DFT results

1. AuCu4In2Sn in Pmm2: r2SCAN meta-GGA (remark: doubtful: the cell and its end members may not have kept one structure) energy of mixing from AuCu4Sn3 and AuCu4In3 in the Pmm2 structure -9.719 meV/atom